Simulation summary

Formula; Functional; Conduction band lineup (In0.5Al0.5As0.875P0.125 measured from In0.5Ga0.5As0.9375P0.0625) [eV]; Valence band lineup (In0.5Ga0.5As0.9375P0.0625 measured from In0.5Al0.5As0.875P0.125) [eV]; Theoretical band gap of In0.5Ga0.5As0.9375P0.0625 [eV]; Theoretical band gap of In0.5Al0.5As0.875P0.125 [eV]
In0.5Ga0.5As0.9375P0.0625/In0.5Al0.5As0.875P0.125, pseudomorphic on InP(001); HSE06+SOC; 0.525; 0.283; 0.698; 1.51